Computed values

- ScSbSe2Te (R3m): LDA harmonic mean of the directional hole effective masses 0.435 m₀, isotropic shear modulus μ (Hill approximation) 27.85 GPa, E_Hill 68.94 GPa, elastic modulus C11 92.75 GPa, elastic modulus C12 27.42 GPa
- Al6AsP2Sb3 (P31m): PBE (remark: doubtful: the gap is so narrow that the bands may be inverted) harmonic mean of the directional hole effective masses 0.249 m₀
- orthorhombic ZnCl2: LAK harmonic mean of the directional hole effective masses 1.396 m₀
- ZnCdSiO4 (Imma, orthorhombic): PBE+D3(BJ) harmonic mean of the directional hole effective masses 1.065 m₀
- GaAlIn3ScN6 (Cm, monoclinic): PBE harmonic mean of the directional hole effective masses 0.420 m₀, formation energy referenced to the Cm phases of ScIn3Al2N6 and ScIn3Ga2N6 0.091 meV atom⁻¹
- Zr4Ca4S7O5 (P1, triclinic): r²SCAN (remark: doubtful) harmonic mean of the directional hole effective masses 2.326 m₀
- Sc2Ge2SeS4 (P3m1, trigonal): rVV10 harmonic mean of the directional hole effective masses 0.716 m₀, frequency of the highest optical mode at Γ in the computed cell 322.5 1/cm
- ordered In0.8Ga0.2P (R3m, rhombohedral): PBE harmonic mean of the directional hole effective masses 0.110 m₀, isotropic shear modulus μ (Hill approximation) 33.41 GPa, E_Hill 84.89 GPa, elastic modulus C11 111.1 GPa, elastic modulus C12 38.72 GPa
- CsRbI2 (R-3m): PBE harmonic mean of the directional hole effective masses 1.294 m₀, isotropic shear modulus μ (Hill approximation) 4.41 GPa, E_Hill 11.35 GPa, elastic modulus C11 14.36 GPa, elastic modulus C12 5.05 GPa
- GeSiO4 (C2): r²SCAN (remark: doubtful) harmonic mean of the directional hole effective masses 5.064 m₀
- Al2SSe (P-6m2): LDA+SOC harmonic mean of the directional hole effective masses 0.462 m₀, frequency of the highest optical mode at Γ in the computed cell 481.3 1/cm
- HfZrS4 (Pc): PBEsol harmonic mean of the directional hole effective masses 0.356 m₀, frequency of the highest optical mode at Γ in the computed cell 378.5 1/cm, formation energy referenced to the Pca21 phases of ZrS2 and HfS2 0.096 meV atom⁻¹
- 1T-SnSe2 (P-3m1), sheet, 4 layers: r2SCAN+rVV10 harmonic mean of the directional hole effective masses 0.387 m₀
- Si2GeO6 (C2, monoclinic): r²SCAN (remark: doubtful) harmonic mean of the directional hole effective masses 3.316 m₀
- GeSb2SeTe3 (R3m, rhombohedral): PBE (remark: doubtful: the gap is so narrow that the bands may be inverted) harmonic mean of the directional hole effective masses 0.074 m₀
- Zn3HgTe3Se (Cm, monoclinic): r²SCAN harmonic mean of the directional hole effective masses 0.219 m₀, formation energy referenced to the Cm phases of HgZn3Se4 and HgZn3Te4 14.03 meV atom⁻¹
- InGaYN3 (Cm, monoclinic): LDA harmonic mean of the directional hole effective masses 1.721 m₀
- Bi2PCl2I (Pmn21): LDA harmonic mean of the directional hole effective masses 0.860 m₀, isotropic shear modulus μ (Hill approximation) 9.68 GPa, E_Hill 25.59 GPa, Hill-averaged Poisson ratio 0.321
- B2PN (Cm, monoclinic): r²SCAN harmonic mean of the directional hole effective masses 0.466 m₀
- ordered Mg0.2Zn0.8O (I-4, tetragonal): r²SCAN harmonic mean of the directional hole effective masses 0.710 m₀
- Zn4Cd4S6TeSe (Fmm2, orthorhombic): PBE (remark: doubtful) harmonic mean of the directional hole effective masses 0.292 m₀
- Al4Y3LaO12 (Im-3m, cubic): BLYP harmonic mean of the directional hole effective masses 0.819 m₀
- Ge2ZrTiO6 (I4mm, tetragonal): PBEsol harmonic mean of the directional hole effective masses 0.637 m₀
- W2S3Se (Cm), sheet, 3 layers: PBE+D3(BJ) harmonic mean of the directional hole effective masses 0.791 m₀